rev-vdW-DF2//r2SCAN+rVV10 predicts that the ligand transfer Cl* + HI → I* + HCl, which hands I to a top Hf atom (originally bonded to 4 O and 3 Cl) on Cl-terminated m-HfO2(-111) (9.2 Cl nm⁻²) (1.31 nm² cell) (remark: r2SCAN+rVV10 missed its lab check on barriers; a lower path may exist; includes the strain of a crowded layer; the product has a lower form; the saddle may be that of another motion) has a highest overall barrier between any state and a later state, with the desorption step counted of 1.75 eV.

r2SCAN+rVV10 predicts that the reaction O-H* + TiCp(NMe2)3 → O-Ti(C5H5)(NMe2)2* + HNMe2 (first ligand exchange) on hydroxylated α-Al2O3 (0001) with a bridging OH density of 15.3 nm⁻² (1.37 nm² cell) (remark: this method missed its lab check on barriers; a lower path may exist; includes a rearrangement after desorption) has an overall barrier height including desorption, max(E_j − E_i) over all states i and later states j of 1.53 eV.

HSE06-D3(BJ)//r2SCAN+rVV10 predicts that the reaction GeCl3* + H* → GeCl2* + HCl(g) (elimination from an adsorbed fragment; the group's Cl leaves with the other site's H) at neighbouring atoms of two dimers in one row (Ge-GeCl3 and Ge-H) on 2×1-reconstructed Ge(001), otherwise H-terminated (2.56 nm² cell) (remark: not checked against measurements; the path ends above the lowest product, and the step's own rise may be far lower; the path's product lies well above the lowest) has an energetic span δE, max(E_j − E_i) with state j after state i, desorption included of 2.37 eV.

rev-vdW-DF2//r2SCAN+rVV10 predicts that the etch step (*N)2(*NH)SiH + HF(g) + HF(g) → (*N)(*NH)SiHF + *NH + HF(g) (HF breaking the Si-N back bond (to *N), with a second HF as the proton's relay) on β-Si3N4(0001) with 6.0 Si-H and 6.0 NH per nm² (1.50 nm² cell) (remark: r2SCAN+rVV10 missed its lab check on barriers; a better way to the gas may need less) has a maximum energy increase from any state to any later state along the reaction path, counting desorption of 1.06 eV.

ωB97M-V//r2SCAN+rVV10 predicts that the reaction O-H* + Ti(OEt)4 → O-Ti(OEt)3* + EtOH (first ligand exchange) on hydroxylated anatase TiO2(001) (4.7 terminal OH nm⁻²) (1.28 nm² cell) (remark: r2SCAN+rVV10 missed its lab check on barriers; no saddle was found; other bonds change too; the barrier from the intact adsorbed state is unknown; the path ends above the lowest product, and the step's own rise may be far lower; the path is probably at a poor site) has an energetic span δE, max(E_j − E_i) with state j after state i, desorption included of 0.61 eV.

RPBE on rescaled rev-vdW-DF2 geometries predicts that F out-diffusion at the Si/Ti-terminated Ti5Si3(0001) surface (2.1 F atoms/nm², from its most stable site up to 2.15 Å deep to that on the surface) (remark: not checked against measurements; not fully relaxed) has an overall electronic energy barrier (w/o ZPVE) of 0.35 eV.

r2SCAN+rVV10 on rescaled rev-vdW-DF2 geometries gives H out-diffusion at the Mo(111) surface (the most weakly bound atom of an adsorbed layer of 15.5 H atoms/nm² (8 per cell), with the others left on the surface, from its most stable site 2.15 to 4.3 Å deep to that up to 2.15 Å deep) (remark: not checked against measurements; the saddle leads to a state with another adatom moved) an overall electronic energy barrier (w/o ZPVE) of 0.27 eV.

RPBE on rescaled rev-vdW-DF2 geometries gives diffusion of subsurface F toward the Si-terminated ZrSi2(021) surface (axes c < a < b, the most weakly bound atom of an adsorbed layer of 4.9 F atoms/nm² (3 per cell), with the others left on the surface, from its most stable site 2.58 to 5.16 Å deep to that up to 2.58 Å deep) (remark: not checked against measurements; the saddle leads to a state with another adatom moved) an overall electronic energy barrier (w/o ZPVE) of 0.37 eV.

BEEF-vdW on rescaled rev-vdW-DF2 geometries predicts that inward diffusion of H at the TiN(100) surface (1.4 H atoms/nm², from its most stable site up to 2.15 Å deep to that 2.15 to 4.3 Å deep) (remark: not checked against measurements) has an overall electronic energy barrier (w/o ZPVE) of 1.04 eV.

HSE06-D3(BJ)//r2SCAN+rVV10 gives the ligand transfer F* + HBr → Br* + HF, which hands Br to the added Zr atom (originally bonded to 6 F) on β-ZrF4(100) with one additional formula unit of ZrF4 (1.54 nm² cell) (remark: r2SCAN+rVV10 missed its lab check on barriers; a more strongly bound state lies off this path) a highest overall barrier between any state and a later state, with the desorption step counted of 0.68 eV.

RPBE on rescaled rev-vdW-DF2 geometries gives outward diffusion of C at the Ti(0001) surface (1.9 C atoms/nm², from its most stable site 2.15 to 4.3 Å deep to that up to 2.15 Å deep) (remark: the same calculation in rev-vdW-DF2 missed its lab check; magnetic, but relaxed without spin; a whole plane shifted sideways, so it may depend on the slab's size) an overall electronic energy barrier (w/o ZPVE) of 1.83 eV.

HSE06-D3(BJ)//r2SCAN+rVV10 with a CCSD(T) cluster correction predicts that the reaction Si-H* + SiH2(NMe2)2 → Si-SiH2(NMe2)* + HNMe2 (ligand exchange on a hydrogen-ended surface) on H-saturated Si(100)-2×1 (two H per dimer, one on each Si) (1.18 nm² cell) (remark: not checked against measurements; a higher saddle may lie on the way; includes a rearrangement after desorption) has an overall barrier height including desorption, max(E_j − E_i) over all states i and later states j of 1.11 eV.